elementary step cyclo[CCHCH(O)CHCH]* + O* -> cyclo[CCCHCH(O)CH]* + OH* on the Rh(100) surface; harmonic transition-state theory on optB88-vdW//rev-vdW-DF2 (remark: the same calculation in rev-vdW-DF2 missed its lab check on barriers); log10 of the forward rate constant in s⁻¹ (200 °C, per site at unit coverages): 0.7; log10 of the forward rate constant in s⁻¹ (300 °C, per site at unit coverages): 2.8; log10 of the forward rate constant in s⁻¹ (400 °C, per site at unit coverages): 4.3; log10 of the backward rate constant in s⁻¹ (300 °C, per site at unit coverages): 3.9
isolated slab with 6 metal-atom layers built from bulk ferroelectric Pca21 ZrO2 in the (010) orientation, polar c axis, 2×1 cell, bare, Ti-doped with 1 Ti replacing Zr per 54 Å² cell, dopants in the second cation layer; LDA on r2SCAN+rVV10 geometries (remark: not checked against measurements); solution energy (taking up rutile TiO2 and giving off monoclinic ZrO2): -0.242 eV per Ti; change on doping in the vacuum-level step (face near the dopants minus far face): -0.17 eV
fluorinated monoclinic HfO2(-111) surface at a F coverage of 18.3 nm⁻², reaction Hf* + F* + SiH4(g) → HfH* + SiH3F(g) at a top Hf atom (originally bonded to 6 F; already out on the surface, 6.3 Å from its lattice site), restructured surface, 1.31 nm² supercell; rev-vdW-DF2//r2SCAN+rVV10 (remark: not checked against measurements; the surface has many rebuilt forms, and lower ones may exist; the surface is metastable, as it has a lower form); reaction energy of the ligand's uptake: 1.23 eV
GaP, substitutional Si impurity at the P site, charge 0, spin 1/2, about Cs symmetry, nucleus: P with 4 Ga at 2.35 to 2.38 Å, 3.84 Å from the atom with the most spin; HSE06 (remark: probably depends on the cell's size; sensitive to the k-mesh; the isotropic part lacks core polarization); isotropic ³¹P hyperfine coupling a: 12.4 MHz; axial ³¹P hyperfine coupling b (A∥ = a + 2b): 11.8 MHz
reaction of adsorbed Ir(acac) with adsorbed H to give adsorbed Ir and adsorbed Hacac on Ir(100), Hacac: acetylacetone (enol), acac: acetylacetonate; harmonic transition-state theory on r2SCAN+rVV10//rev-vdW-DF2 (remark: the same calculation in rev-vdW-DF2 missed its lab check on barriers; the saddle is only one stage's, and another may be higher; DFT didn't follow the whole path); log10 of the forward rate constant in s⁻¹ (200 °C, per site at unit coverages): -5.7; log10 of the forward rate constant in s⁻¹ (300 °C, per site at unit coverages): -2.3; log10 of the forward rate constant in s⁻¹ (400 °C, per site at unit coverages): 0.1; log10 of the backward rate constant in s⁻¹ (300 °C, per site at unit coverages): 2.1
amorphous indium zinc oxide with an atomic In:Zn ratio of 1:2, O atom (of a hydroxyl; neighbours In at 2.09 Å (which has 5 O), In at 2.17 Å (6 O); H at 0.980 Å; 0.98 Å from the defect) at interstitial H (charge +1; as a hydroxyl; nearest metals Zn at 2.3 Å, In at 2.6 Å, In at 2.8 Å, In at 2.9 Å and Zn at 3.2 Å), 1 eV broadening, energies calibrated against the measured ZnO peak; r2SCAN with a full core hole (remark: such values missed their lab check; a learned potential made the glass); onset of the O K-edge absorption (where the cross-section reaches 0.25 Mb): 533.16 eV; centroid of the O K-edge absorption (over 528 to 548 eV): 539.08 eV; peak energy of the O K-edge absorption (1st of 2 peaks): 536.1 eV; peak energy of the O K-edge absorption (2nd of 2 peaks): 538.9 eV
NH3(ads) → NH2(ads) + H(ads) on Mo(321) at a Br precoverage of 7.2 nm⁻², supercell area of 1.11 nm²; optB88-vdW//rev-vdW-DF2 (remark: not checked against measurements); reaction energy (each species adsorbed separately): -0.84 eV
lone Co adatom at a square-microfaceted A step on Pd(111); RPBE (remark: the same calculation in r2SCAN+rVV10 missed its lab check on metal adatoms; the adatom is metastable, as it's lower once it enters or rearranges the surface; the slab's magnetism may be an artefact); adsorption energy at the step's foot, from the free atom (negative if bound): -3.812 eV
elementary step CoH(PF3)4(ads) + H(ads) → Co(PF3)4(ads) + H2(ads) on Si-terminated CoSi2(111) at a precoverage of 8.1 H nm⁻², supercell area of 1.49 nm²; harmonic transition-state theory on optB88-vdW//rev-vdW-DF2 (remark: the same calculation in rev-vdW-DF2 missed its lab check on clean surfaces' barriers; the layer has a lower arrangement that the search missed; may be too fast, as any rise to the separated fragments isn't counted; further bonds break past the saddle); log10 of the forward rate constant in s⁻¹ (200 °C, per site at unit coverages): 1.1; log10 of the forward rate constant in s⁻¹ (300 °C, per site at unit coverages): 3.3; log10 of the forward rate constant in s⁻¹ (400 °C, per site at unit coverages): 4.9
second transition state in the aqueous cleavage of the B-O bond of B(OH)2-OSi(OH)3 (a cluster model of borosilicate glass) by OH⁻, 1 further explicit water, etchant at 1 mol/L, associative path; at this point: B-O breaks; B3LYP-D4/C-PCM; B-O distance (bond to the leaving group): 2.150 Å; magnitude of the imaginary frequency: 196 cm-1
second intermediate in the aqueous cleavage of the Si-H bond of Si(OSiH3)(SiH3)2-H (a cluster model of silicon's native oxide) by water (helped by H3PO4), 3 further explicit waters, etchant at 1 mol/L, associative path; at this point: adduct; B3LYP-D4/C-PCM; Si-H distance (bond to the leaving group): 1.566 Å
baddeleyite-type HfO2, Ti in an interstitial position, net charge 0 e; r2SCAN (remark: such values missed their lab check; the ground state's spin is unsure); initial-state O 1s binding-energy shift from the perfect crystal (one atom 3.3 Å from the defect's centre): 0.03 eV
amorphous indium zinc oxide with an atomic In:Zn ratio of 5:1, In atom (bonded to 6 O at 2.12 to 2.28 Å), undefected host, quenched structure no. 5; r2SCAN (remark: such values missed their lab check, which had only other elements; a learned potential made the glass); quadrupole coupling C_Q of ¹¹⁵In: 170 MHz; field-gradient asymmetry η: 0.63
(01-12) facet of InF3, reaction In(CH3CN)2* + 3 F* → In vacancy + InF3(CH3CN)2(g) at a top In atom (originally bonded to 6 F), 1.17 nm² supercell; HSE06-D3(BJ)//r2SCAN+rVV10 (remark: not checked against measurements; a state may be metastable); desorption energy of the etch product: 3.96 eV
Al diffusion along the coincidence interface of Ru(0001) with O-terminated α-quartz SiO2(0001), matched at 13:4 surface cells, rotated by 13.9°, SiO2 strained by -0.9% and -0.9%; r2SCAN (remark: this method missed its lab check; an idealized interface); energy of the substitutional Al above the most stable state of Al there: 1.44 eV; energy of the Al interstitial or interstitialcy above the most stable state of Al there: 0.00 eV
adsorbed AlCl3 on Al3Sc(111) (mixed Al/Sc termination, Cl precoverage 8.6 nm⁻²), supercell area of 1.16 nm²; rev-vdW-DF2 (remark: an adsorbed state may be short-lived); Al-Cl bond length within the adsorbate: 2.08 Å
clean AlN(10-10) surface, C atom (bonded to H, 2 C and Ru; one of 7 alike) of intact adsorbed Ru(EtCp)2, adsorption density 0.59 nm⁻²; PBEsol ΔSCF on r2SCAN+rVV10 geometries (remark: not checked against measurements; partly dissociated, with a bond stretched by over 18%); core-level C 1s binding-energy shift (relative to C bonded to H, 2 C and Ru in gaseous Ru(EtCp)2, a mean over 7 such atoms): -0.45 eV
otherwise clean Si0.5Ge0.5(001)-2×1, strained to the lattice of Si (−2.0%), reaction PH* → P* + H* (decomposition of an adsorbed fragment; the group's H moves to a surface Si atom that is two bonds from its site) bridging the two atoms of one dimer (Si and Si), 2.36 nm² cell; HSE06-D3(BJ)//r2SCAN+rVV10 (remark: r2SCAN+rVV10 missed its lab check on barriers; one random arrangement of the alloy); activation barrier: 1.03 eV; reverse barrier: 0.83 eV
aqueous species Hg(C3H4N2)2(H2O)2²⁺, roughly seesaw, singlet, ligand bound by 2 ring N, protonated at ring N ×2; ligand, in any protonation state: imidazole; B3LYP-D4/C-PCM with no outer waters; bond length from Hg to the ligand's ring N: 2.056 Å; shortest bond length from Hg to water: 2.731 Å; longest bond length from Hg to water: 2.738 Å
2H-MoSe2 (P63/mmc) with Te on 1% of the Se sites (3.2×10²⁰ cm⁻³), bulk layered crystal, periodic array of neutral dopants, at the undoped r2SCAN+rVV10 lattice, no spin-orbit coupling; r2SCAN on r2SCAN+rVV10 geometries (remark: the same calculation in HSE06 missed its lab check); calculated change in the band gap on doping (between the host-like band edges): -0.007 eV
amorphous In-Ga oxide (In:Ga = 1:2), O atom (bonded to 1 In and 2 Ga; 3.29 Å from the defect) at interstitial H (charge -1; as a hydroxyl; nearest metals Ga at 2.4 Å, In at 2.8 Å, Ga at 2.9 Å, Ga at 3.1 Å and Ga at 3.4 Å); r2SCAN (remark: such values missed their lab check; a learned potential made the glass; metals trap two of the electrons, and in HSE06 such forms are almost never as stable as charge +1); quadrupole coupling C_Q of ¹⁷O: 5.23 MHz; field-gradient asymmetry η: 0.34
NH2/H-terminated Si(100)-(2×1) (one of each per dimer, all NH2 on the same side of the dimer row), band of the torsion of CH3 bonded to C (mixed with the motion of the slab's own bonds; one mode per cell) at the reacting site after the step N-H* + Hf(NEtMe)4 → N-Hf(NEtMe)3* + HNEtMe, 1.2 nm² surface cell; rev-vdW-DF2 (remark: not checked against measurements; the product may have lower forms; less sure, as it couples to atoms that were held); infrared intensity (per cell, field normal to the surface): 0.3 km/mol
amorphous In-Ga-Zn oxide (In:Ga:Zn = 3:2:1), 17 O atoms (those within 4 Å of the defect) at an O vacancy holding two H (charge 0; as two H on metals; the missing O was bonded to 1 In, 1 Ga and 1 Zn; nearest metals Ga at 1.8 Å, Zn at 1.9 Å, In at 2.2 Å, Ga at 3.2 Å and Ga at 3.5 Å); r2SCAN (remark: not checked against measurements; a learned potential made the glass); mean initial-state O 1s binding-energy shift (relative to the same atoms without the defect): 0.02 eV
β-Si3N4(0001) surface terminated with 6.0 NH2 and 6.0 NH per nm², band of the N-H stretch of NH bonded to two Si (one mode per cell) at the reacting site before the step N-HfCl(NH2)2* + NH3 → N-Hf(NH2)3* + HCl (earlier: HfCl4 binds at N-H and loses Cl as HCl, then NH3 replaces the grafted group's Cl with NH2, releasing HCl (twice)), 1.5 nm² surface cell; rev-vdW-DF2 (remark: such values missed their lab check in r2SCAN+rVV10); harmonic wavenumber: 3331 cm-1
oxygen vacancy with incorporated sulfur near the interface between amorphous HfO2 and the amorphous In2O3 beneath it, 2.4 Å deep in a-In2O3, measured from interface 1; r2SCAN (remark: one site in one model; a lower structure may be missing; includes a wider rearrangement of the stack; not checked against measurements); binding energy (positive if bound) relative to a free S atom (charge +2 before and after): 1.83 eV
metal-ferroelectric-metal stack of (001)-oriented P4mm PbTiO3 and Pt(001) electrodes at zero bias, TiO2-terminated film, 17 cation planes, fcc Pt electrodes clamped to the film lattice, abrupt monodomain model, top interface with a full layer of Al on the outermost cation sites, polarization pointing into the top interface, layers counted from the bottom one; r2SCAN+rVV10 (remark: not checked against measurements); mean cation Bader charge in cation plane 13: 2.30 e; mean cation Bader charge in cation plane 14: 1.43 e; mean cation Bader charge in cation plane 15: 2.31 e; mean cation Bader charge in cation plane 16: 1.40 e; mean cation Bader charge in cation plane 17: 2.49 e
short-circuited capacitor of tetragonal P4mm BaTiO3 (001) between a SrO-terminated SrRuO3(001) bottom electrode and a Pt(001) top electrode, 17 cation planes thick, ending in TiO2, cubic perovskite SrRuO3 and fcc Pt strained to fit the film, abrupt single-domain model, polarized away from the top interface, reached by spontaneous reversal from the opposite polarity, planes counted from the interface that the polarization points away from; r2SCAN+rVV10 (remark: not checked against measurements); density of states at the Fermi level in cation plane 13: 0.00038 per eV per cation; density of states at the Fermi level in cation plane 14: 2.9e-05 per eV per cation; density of states at the Fermi level in cation plane 15: 0.0048 per eV per cation; density of states at the Fermi level in cation plane 16: 0.0011 per eV per cation; density of states at the Fermi level in cation plane 17: 0.067 per eV per cation
diamond (C), W substitutional, charge 0, spin 1, about Td symmetry, nucleus: C with 4 C at 1.50 to 1.56 Å, 2.59 Å from the atom with the most spin, mean of 12 alike; r2SCAN on HSE06 geometries (remark: in a test radical the isotropic part was over 25% off the all-electron value); isotropic ¹³C hyperfine coupling a: 27.1 MHz; axial ¹³C hyperfine coupling b (A∥ = a + 2b): 1.70 MHz
CH4 on the bare (110) surface of rutile GeO2, molecular adsorption, coverage 0.93 nm⁻²; ωB97M-V//r2SCAN+rVV10 (remark: depends on the slab's thickness); adsorption energy (negative if bound): -0.33 eV
perovskite BaZrO3 with 6 Sn for Zr in 8 formula units, one quasi-random cell, stress-free, space group P4/mmm, pseudocubic axes a ≤ b ≤ c; PBEsol (remark: the same calculation in PBEsol on the r2SCAN+rVV10 structure missed its lab check; its symmetry isn't settled); optical permittivity along a: 4.78; optical permittivity along b: 4.78; optical permittivity along c: 4.75
anatase TiO2 (No. 141), substitutional Cu impurity at the Ti site, total magnetic moment 4 μB for q = +1 and 3 μB for q = 0; HSE06 + one-dimensional multiphonon theory (remark: the same atoms are lower as another defect; from an extrapolated curve; other routes probably dominate; such values missed their lab check badly, and real capture can be far faster); direct multiphonon capture cross-section at 300 K (electron capture at charge +1): 4.2e-24 cm²; direct multiphonon capture cross-section at 150 K (electron capture at charge +1): 1e-24 cm²; direct multiphonon capture cross-section at 450 K (electron capture at charge +1): 2.8e-23 cm²; direct multiphonon capture coefficient at 300 K (electron capture at charge +1): 5.3e-17 cm³/s; activation energy of the capture cross-section near 300 K (electron capture at charge +1): 0.10 eV
amorphous HfAl2O5, reaction Al-O + H2 → Al-H + H-O of one molecule with one Al-O bond, at one 1.73 Å bond picked for a low product, with the attacked Al bonded to 4 O, and the leaving O to 3 Al at angles of 116° and 125° to the bond, before the molecule comes; r2SCAN+rVV10 (remark: a learned potential made the glass); Bader charge of the attacked Al: 2.48 e; Bader charge of the leaving O: -1.66 e